DFT results

optB88-vdW gives SnTe<sub>2</sub> (I4/mmm) a volume per atom of 32.6 Å3/atom.
GAM gives In<sub>6</sub>N<sub>5</sub>As (P31m) (remark: without LO-TO splitting) a maximum zone-center phonon frequency (no LO-TO splitting) of 512 1/cm.
r2SCAN predicts that MoZn<sub>3</sub> (P4/mmm) has a crystallographic density D<sub>x</sub> of 8.479 g/cc, a mean nearest-neighbour distance of 2.659 angstrom, a unit-cell parameter a of 2.659 angstrom, a unit-cell parameter c of 8.091 angstrom and an average nearest-neighbor distance at the 12-coordinate Mo site of 2.750 angstrom.
PBEsol predicts that CrCo<sub>2</sub>Zn (Fm-3m) has a C12 of 220.6 GPa, a C44 of 133.8 GPa, a largest local magnetic moment (spin contribution) of 0.928 Bohr magnetons and a Poisson's ratio from the Hill-averaged bulk and shear moduli of 0.381.